Calculated properties

| compound | system | functional | remark | segregation energy from a substitutional site in bulk RuAl (negative if bound) (most stable site) [eV] |
|---|---|---|---|---|
| Mn substituting for Ru at the Σ3 (112)[1$\bar{1}$0] symmetric tilt grain boundary in RuAl with the CsCl structure | 1 solute atom per 0.87 nm² | RPBE | not checked against measurements | -0.27 |